DFT results

r2SCAN predicts that Zn5SeTe4 (I-4) has a volume of 27.3 Å³ per atom.
PBEsol gives monoclinic PdCo₆ (C2/m) a volume of 11.1 Å³ per atom.
r2SCAN+D3(BJ) gives W3ZrS7Te (P3m1) a volume of 19.8 Å³ per atom.
vdW-DF gives AlB2N3 (C2/m) (at 1.5 GPa) a volume of 10.5 Å³ per atom.